Calculated properties

When FeSc$_{4}$Zn$_{3}$(1 1 0) surface (space group P4/mmm) (4.5 Å film) is calculated with HSE06 (remark: doubtful: it includes the strain energy of another functional's geometry), the surface energy per unit area is 1.52 J/m^2.
When Al$_{4}$Ir$_{2}$LaPd(10$\bar{1}$0) surface (space group R$\bar{3}$m) (3.7 Å film) is calculated with HSE06 (remark: doubtful: it includes the strain energy of another functional's geometry), the surface energy per unit area is 1.68 J/m^2.